Computed values

crystal; case; theory; remark; thermodynamic threshold energy at 0 K [eV]
fragmentation of an isolated Cr(CO)5(PF3) molecule into Cr(CO)4(PF3)⁻ and CO upon electron attachment; -; B2GP-PLYP-D3(BJ)//ωB97X-D3(BJ); "not checked against measurements; spin-contaminated"; -0.24
the gas-phase dissociative ionization e⁻ + Cu(nacnac)(NCMe) → Cu(nacnac)⁺ + MeCN + 2 e⁻; NCMe: acetonitrile, nacnac: N,N'-dimethyl-2,4-pentanediiminato; B2GP-PLYP-D3(BJ)//ωB97X-D3(BJ); "not checked against measurements; spin-contaminated"; 7.91
gas-phase dissociative ionization e⁻ + Zr(iPr)Cl3 → Zr(iPr)Cl2 + Cl⁺ + 2 e⁻; -; CCSD(T)//ωB97X-D3(BJ); not checked against measurements; 17.97
gas-phase dissociative ionization e⁻ + W(OMe)3 → W(OMe)2 + OCH3⁺ (rearranged) + 2 e⁻; -; CCSD(T)//ωB97X-D3(BJ); "not checked against measurements; a ground state's spin is unsure"; 10.78
gas-phase dissociative ionization e⁻ + Zr(NMe2)2(OH) → Zr(NMe2)(OH) + NMe2⁺ (rearranged) + 2 e⁻; -; PBE0-D3(BJ)//ωB97X-D3(BJ); "not checked against measurements; a ground state's spin is unsure"; 9.80
gas-phase dissociative electron attachment e⁻ + MoF5(hmds) → MoF5⁻ + hmds; hmds: bis(trimethylsilyl)amido; ωB97M-V//ωB97X-D3(BJ); not checked against measurements; -1.03
the gas-phase dissociative ionization e⁻ + Ru(vtms)(CO)4 → Ru(vtms)(CO)3 + CO⁺ + 2 e⁻; vtms: vinyltrimethylsilane; r2SCAN-D4//ωB97X-D3(BJ); not checked against measurements; 15.24
gas-phase dissociative electron attachment e⁻ + AlCl2(iPr-amd) → AlCl(iPr-amd) + Cl⁻; iPr-amd: N,N'-diisopropylacetamidinato; B2GP-PLYP-D3(BJ)//ωB97X-D3(BJ); not checked against measurements; 1.86